Computed values

amorphous HfO2 film with TaN(001) top and bottom electrodes, O atom (bonded to 5 Hf at 2.24 to 2.70 Å; 4.3 Å into the amorphous HfO2 from the electrode's outer plane) in a stack by PBEsol ΔSCF on r²SCAN geometries (remark: atoms' shifts narrowly missed their lab check; one small model of the interface; the oxide's binding energies are probably too high) => O 1s binding energy relative to the Fermi level, calibrated to one measured line 531.45 eV
α-cristobalite SiO2(101) surface with 4.9 single silanol groups per nm², O atom (in C9H24HfN3O3; bonded to O and C; accepting 2 H bonds from O) of the adsorbed product of the step O-Hf(NEtMe)3* + O3 → O-Hf(NEtMe)2(NMeCHMe-OOOH)* (earlier: Hf(NEtMe)4 binds at O-H and loses NEtMe as HNEtMe), adsorption density 0.61 nm⁻² by r²SCAN ΔSCF on r²SCAN+rVV10 geometries (remark: its lab check passed, but had no case like this; the product may have lower forms; less sure, as electrons probably drifted into a level that the hole pulls down) => O 1s BE (vs. E_vac of the adsorbate-free surface, one-point calibration to experiment) 538.19 eV, E_B(O 1s) − E_B(substrate O 1s) 0.22 eV, final-state contribution to the O 1s core-level shift relative to the substrate peak -1.42 eV
TiN(001)–amorphous HfO2–TiN(001) junction with O added at an areal density of 5.2 nm⁻², O atom (bonded to 1 Ti at 1.87 Å and 2 Hf at 2.18 to 2.20 Å; 2.8 Å from the defect's centre; 2.1 Å into the amorphous HfO2 from the electrode's outer plane) at Cl on N's site (in the electrode's outer plane) in a stack by r²SCAN ΔSCF (remark: atoms' shifts narrowly missed their lab check; one small model of the interface; the stack has a lower, rebuilt form; includes a wider rearrangement of the stack; atoms move off their sites; the oxide's binding energies are probably too high) => O 1s binding energy relative to the Fermi level, calibrated to one measured line 530.21 eV
non-crystalline InGaZnO4 carrying 6.9 OH per nm² of surface, surface O atom (bonded to Ga and In, and to Zn of the adsorbate; 0.4 Å below the adsorbate-free surface's top heavy atom) beside the adsorbed product of the step O-H* + ZnEt2 → O-ZnEt* + C2H6, adsorption density 0.86 nm⁻² by PBEsol ΔSCF on r²SCAN+rVV10 geometries (remark: its lab check passed, but had no case like this; one small patch, and a learned potential made the glass; the surface is metastable, as it has a lower form; the product may have lower forms) => O 1s BE (vs. E_vac of the adsorbate-free surface, one-point calibration to experiment) 535.25 eV, E_B(O 1s) − E_B(substrate O 1s) 0.60 eV
clean wurtzite ZnO(10-10), surface O atom (bonded to Mo of the adsorbate; 2.7 Å above the adsorbate-free surface's top heavy atom) beside the adsorbed product of the step MoO2Cl* → MoO2* + Cl* (earlier: MoO2Cl2 dissociates at its bond to Cl), adsorption density 0.75 nm⁻² by PBEsol ΔSCF on r²SCAN+rVV10 geometries (remark: its lab check passed, but had no case like this; the product may have lower forms) => O 1s BE (vs. E_vac of the adsorbate-free surface, one-point calibration to experiment) 535.58 eV, E_B(O 1s) − E_B(substrate O 1s) -0.04 eV
Si(100)-(2×1), with one OH and one H on each dimer, and every OH on the same side of the row, surface O atom (bonded to Si, and to Hf of the adsorbate; level with the adsorbate-free surface's top heavy atom; one of 2 alike) beside the adsorbed product of the step O-H* + O-Hf(NEtMe)3* → (O)2Hf(NEtMe)2* + HNEtMe (earlier: Hf(NEtMe)4 binds at O-H and loses NEtMe as HNEtMe), coverage 0.85 per nm² by PBEsol ΔSCF on r²SCAN+rVV10 geometries (remark: its lab check passed, but had no case like this; the product may have lower forms) => O 1s BE (vs. E_vac of the adsorbate-free surface, one-point calibration to experiment) 535.17 eV
surface-hydroxylated m-HfO2(-111) (2.3 OH_t and 2.3 OH_br per nm²), surface O atom (bonded to 2 H and Hf; donating an H bond to O; level with the adsorbate-free surface's top heavy atom) beside reacted HfCl4 (split into Cl3Hf (on Hf and O) and Cl (on Hf)), adsorption density 0.76 nm⁻² by r²SCAN ΔSCF on r²SCAN+rVV10 geometries (remark: its lab check passed, but had no case like this; other products may be lower) => O 1s BE (vs. E_vac of the adsorbate-free surface, one-point calibration to experiment) 538.72 eV, E_B(O 1s) − E_B(substrate O 1s) 3.52 eV, O 1s CLS in the initial-state approximation, relative to the substrate peak 1.68 eV, final-state contribution to the O 1s core-level shift relative to the substrate peak 1.84 eV
adsorbate-free Co (0001) facet, O atom (bonded to C, and to Co of the surface) of intact adsorbed HCOOH, adsorption density 1.19 nm⁻² by r²SCAN ΔSCF on r²SCAN+rVV10 geometries => O 1s binding energy (referenced to the Fermi level, calibrated to one measured line) 532.05 eV
amorphous SiO2 on (-201) β-Ga2O3, mean line of the regular O atoms inside the β-Ga2O3 in a stack by PBEsol ΔSCF on HSE06 geometries (remark: one small model of the interface) => core-level O 1s binding energy (from the valence band maximum of β-Ga2O3, calibrated to one measured line) 529.00 eV
Ir(111)-(2×2) with 0.25 ML of O in fcc sites, surface O atom (bonded to Ir, and to S of the adsorbate; 0.8 Å above the adsorbate-free surface's top heavy atom) beside intact adsorbed SO2, adsorption density 0.98 nm⁻² by PBEsol ΔSCF on r²SCAN+rVV10 geometries (remark: a bond of the surface opens) => O 1s binding energy (referenced to the Fermi level, calibrated to one measured line) 530.61 eV
non-crystalline Al2O3 carrying 7.2 OH per nm² of surface, surface O atom (bonded to 3 Al; accepting an H bond from O; 2.9 Å below the adsorbate-free surface's top heavy atom) beside intact adsorbed SiF2, adsorption density 0.90 nm⁻² by PBEsol ΔSCF on r²SCAN+rVV10 geometries (remark: its lab check passed, but had no case like this; one small patch, and a learned potential made the glass; the surface is metastable, as it has a lower form; a bond of the surface opens) => O 1s BE (vs. E_vac of the adsorbate-free surface, one-point calibration to experiment) 536.06 eV, E_B(O 1s) − E_B(substrate O 1s) 0.01 eV
adsorbate-free Mo (110) facet, O atom (bonded to C and Al, and to 2 Mo of the surface) of intact adsorbed AlMe2(OiPr), adsorption density 0.89 nm⁻² by r²SCAN ΔSCF on r²SCAN+rVV10 geometries (remark: its lab check passed, but had no case like this; at best metastable, as a reacted form is lower) => O 1s binding energy (referenced to the Fermi level, calibrated to one measured line) 532.10 eV
bare Ru(0001), O atom (bonded to C, and to Ru of the surface) of intact adsorbed HCOOH, coverage 0.99 per nm² by r²SCAN ΔSCF on r²SCAN+rVV10 geometries (remark: at best metastable, as a reacted form is lower) => O 1s binding energy (referenced to the Fermi level, calibrated to one measured line) 532.37 eV
bare β-Ga2O3(010), surface O atom (bonded to 2 Ga, and to Si of the adsorbate; 0.2 Å above the adsorbate-free surface's top heavy atom) beside the adsorbed product of the step SiMe3(NMe2) → SiMe3* + NMe2*, coverage 0.73 per nm² by HSE06 ΔSCF on r²SCAN+rVV10 geometries (remark: its lab check passed, but had no case like this; the surface is metastable, as it has a lower form; the product may have lower forms) => O 1s BE (vs. E_vac of the adsorbate-free surface, one-point calibration to experiment) 537.37 eV, E_B(O 1s) − E_B(substrate O 1s) 1.08 eV
adsorbate-free Pt (111) facet, O atom (bonded to 3 Pt of the surface) of the adsorbed product of the step MoO2Cl2 → MoOCl2* + O*, adsorption density 0.94 nm⁻² by RPBE ΔSCF on r²SCAN+rVV10 geometries (remark: its lab check passed, but had no case like this; the program warned about the relaxation's electronic state; the product may have lower forms) => O 1s binding energy (referenced to the Fermi level, calibrated to one measured line) 530.04 eV
bare TiN(100), O atom (bonded to C, and to Ti of the surface) of intact adsorbed acetone, coverage 0.86 per nm² by r²SCAN ΔSCF on r²SCAN+rVV10 geometries (remark: its lab check passed, but had no case like this) => O 1s binding energy (referenced to the Fermi level, calibrated to one measured line) 530.47 eV
clean NiAl(110) surface, O atom (bonded to C and Ti, and to Al of the surface; one of 3 alike) of intact adsorbed Ti(OMe)4, adsorption density 1.08 nm⁻² by r²SCAN ΔSCF on r²SCAN+rVV10 geometries (remark: its lab check passed, but had no case like this) => O 1s binding energy (referenced to the Fermi level, calibrated to one measured line) 531.82 eV
pristine (010) facet of Pnma NiSi (smallest lattice constant b), O atom (bonded to 2 H, and to Si of the surface) of intact adsorbed H2O, adsorption density 0.89 nm⁻² by PBEsol ΔSCF on r²SCAN+rVV10 geometries (remark: its lab check passed, but had no case like this; the thin slab distorts; the surface is metastable, as it has a lower form) => O 1s binding energy (referenced to the Fermi level, calibrated to one measured line) 534.18 eV
non-crystalline Ta2O5 carrying 4.7 OH per nm² of surface, surface O atom (bonded to H and Ta; 0.3 Å below the surface's top heavy atom) by HSE06 ΔSCF on r²SCAN+rVV10 geometries (remark: its lab check passed, but had no case like this; one small patch, and a learned potential made the glass; the surface is metastable, as it has a lower form) => vacuum-referenced O 1s core-level binding energy calibrated against one experimental peak 537.41 eV, E_B(O 1s) − E_B(substrate O 1s) 2.09 eV
bare rutile TiO2(110), surface O atom (bonded to 2 Ti, and to Hf of the adsorbate; level with the adsorbate-free surface's top heavy atom; one of 2 alike) beside the adsorbed product of the step Hf(NMe2)4 → Hf(NMe2)3* + NMe2*, coverage 0.87 per nm² by HSE06 ΔSCF on r²SCAN+rVV10 geometries (remark: its lab check passed, but had no case like this; the product may have lower forms) => O 1s BE (vs. E_vac of the adsorbate-free surface, one-point calibration to experiment) 535.79 eV, E_B(O 1s) − E_B(substrate O 1s) -0.35 eV
hydroxylated hexagonal La2O3(0001), with 10.0 OH per nm², surface O atom (bonded to 3 La, and to Si of the adsorbate; 0.1 Å below the adsorbate-free surface's top heavy atom) beside the adsorbed product of the step O-H* + SiMe3(NMe2) → O-SiMe3* + HNMe2, coverage 0.83 per nm² by PBEsol ΔSCF on r²SCAN+rVV10 geometries (remark: its lab check passed, but had no case like this; one of several forms of this termination; the surface is metastable, as it has a lower form; the product may have lower forms; a little less sure, as it converged slowly) => O 1s BE (vs. E_vac of the adsorbate-free surface, one-point calibration to experiment) 533.96 eV
Si-terminated bare CoSi2(111) surface (outermost trilayer Si-Co-Si), O atom (bonded to H and C) of intact adsorbed HCOOH, adsorption density 0.91 nm⁻² by r²SCAN ΔSCF on r²SCAN+rVV10 geometries (remark: its lab check passed, but had no case like this; at best metastable, as a reacted form is lower) => O 1s binding energy (referenced to the Fermi level, calibrated to one measured line) 533.38 eV